Simulation summary

lacunar spinel Nb4GaS8 by PBEsol+DMFT => max. long-lived d moment (PM state) 0.179 μB, highest instantaneous on-site magnetic moment of the d electrons 1.675 μB, QP mass enhancement 1.161
Sb2STe2 (Cm) by r2SCAN+D3(BJ) => CBM effective mass 0.17 mₑ
ordered ZrSe1.5Te0.5 (C2/m), under uniaxial strain of +1.5% in the [010] direction by HSE06+D3 => longest Te bond length in the first coordination shell 2.911 Å, mean strain normal to the load axis -0.290 %
YAl (Cmcm) by HSE06 (remark: doubtful: it relaxed to a cell whose proportions differ from the given one's by over 8%) => volume 25.0 Å³/atom
Ti3Pd2Ni2P4 (Pm), at the lattice parameters of Zr3Pd2Ni2P4 by SCAN+rVV10 => DOS near E_F (about ±0.4 eV) 0.453 states/eV per atom
FeSc2Si2 (P4/mbm) by PBEsol => DOS near E_F (about ±0.2 eV) 0.713 states/eV per atom, spin polarisation in the vicinity of the Fermi level -10.09 %, maximum site-projected spin moment 1.225 μB
θ-Al2O3 by HSE06 => calculated direct gap E_g,dir 6.893 eV; vs lab value: Al2O3 (sapphire, R-3c): band gap = 9.0 eV (300 K)
CuIn2PSe2 (I-4m2) by r2SCAN => unit cell dimension a 4.149 Å, c 17.42 Å, crystal density 5.341 g/cm^3, ⟨d_NN⟩ 2.489 Å